SiTeS in Ima2
functional: LDA (VWN)
remark: doubtful: it includes the strain energy of another functional's geometry
ΔH$_{mix}$ relative to SiS$_{2}$ (Ibam) and SiTe$_{2}$ (Ibam): 30.74 meV per atom

Si$_{2}$TeS$_{3}$ in Cm
functional: LDA
remark: doubtful: the cell and its end members may not have kept one structure
ΔH$_{mix}$ relative to SiS$_{2}$ (Ibam) and SiTe$_{2}$ (Ibam): 28.12 meV per atom